DFT results

Compound & Case & Theory & Remark & ¹⁷O quadrupolar coupling constant C_Q [MHz] \\
\hline
a-InGaZnO₄ at a low density of 5.53 g/cm³ & O atom (bonded to 2 In, 1 Ga and 1 Zn; 3.62 Å from the defect) at interstitial H (charge +1; as a hydroxyl; nearest metals Zn at 2.5 Å, Ga at 2.7 Å, In at 2.8 Å, Zn at 2.9 Å and Zn at 3.0 Å) & LAK on r2SCAN geometries & such values missed their lab check; a learned potential made the glass & 3.33 \\